DFT results

compound  system  functional  remark  energy of the parent bulk crystal relative to the bulk monoclinic (P21/c) phase [meV per cation]
free-standing (111) slab of polar orthorhombic (Pca21) HfO2 with 5 cation layers  spontaneous polarization along c, positive termination takes up 2 OH⁻ and negative termination 2 H⁺, both per 45 Å²  r2SCAN on r2SCAN+rVV10 geometries  not checked against measurements  61.7
slab model of the orthorhombic Pbcn Hf0.5Zr0.5O2 (110) surface (free-standing, 2 cation layers)  indexing cell: 5.0 × 5.7 × 5.2 Å, cation order: alternating Hf/Zr planes, adsorbates: none  one-shot HSE06 on r2SCAN+rVV10 orbitals and geometries  not checked against measurements  82.6
substrate-free ZrO2 film 6 cation layers thick, cut parallel to the (001) plane of the tetragonal P42/nmc crystal  indexed with a = 3.6 Å, b = 3.6 Å, c = 5.2 Å, coverage of 1 NH3 per 26 Å² on each surface  one-shot HSE06 on r2SCAN+rVV10 orbitals and geometries  not checked against measurements  96.6